DFT results

According to r²SCAN, SrRu₂P₂ [No. 139] has a F_vib(50 K) of 42 meV per atom, a F_vib(100 K) of 39 meV per atom, a F_vib(200 K) of 25 meV per atom, a F_vib(298 K) of 0.0 meV per atom, a F_vib(600 K) of -116 meV per atom and a F_vib(1000 K) of -327 meV per atom.
According to r²SCAN, B19 MoRh [Pmma] (at 300 K) has a 3rd-order/2nd-order force ratio in percent for thermal displacements with classical statistics of 13, a four-phonon percentage of the total scattering rate of heat-carrying phonons of 17 and a 100 × κC/(κP + κC) of 0.00.
At the HSE06 with spin–orbit coupling level, negative charge carriers (e⁻) in Hf₂TiNi₂Pd₂As₄ [No. 6] shows a thermopower at 900 K for a doping level of 1e+18 cm⁻³ of -3 μV K⁻¹, a thermopower at 900 K for a doping level of 1e+19 cm⁻³ of -4 μV K⁻¹, a thermopower at 900 K for a doping level of 1e+20 cm⁻³ of -14 μV K⁻¹ and a thermopower at 900 K for a doping level of 1e+21 cm⁻³ of -62 μV K⁻¹.
At the HSE06 with spin–orbit coupling level, negative charge carriers (e⁻) in wurtzite-stannite Cu₂HgSiSe₄ shows a thermopower at 600 K for a doping level of 1e+18 cm⁻³ of -322 μV K⁻¹, a thermopower at 600 K for a doping level of 1e+19 cm⁻³ of -146 μV K⁻¹ and a thermopower at 600 K for a doping level of 1e+20 cm⁻³ of -50 μV K⁻¹.